Calculated properties

Task: estimate the r²SCAN+rVV10 on rescaled r²SCAN geometries result for P bound to the Hf vacancy in HfN (hafnium mononitride) [Fm-3m, cubic] (P coordinated by 1 N) (remark: not checked against measurements; the small cell strains the interstitial, raising its energy).
Answer: binding energy of interstitial phosphorus to the vacancy excluding ZPE (positive for attraction) 2.59 eV and P–vacancy binding energy (relative to interstitial P, positive for attraction, with r2SCAN ZPE correction) 2.62 eV

Q: What does PBEsol on rescaled r²SCAN geometries give for P bound to the Si vacancy in CoSi (cobalt monosilicide) [P2_13, cubic] (phosphorus with 7 Co and 6 Si in its coordination shell) (remark: not checked against measurements)?
A: The binding energy of interstitial phosphorus to the vacancy excluding ZPE (positive for attraction) is 8.24 eV and the P–vacancy binding energy (relative to interstitial P, positive for attraction, with r2SCAN ZPE correction) is 8.25 eV.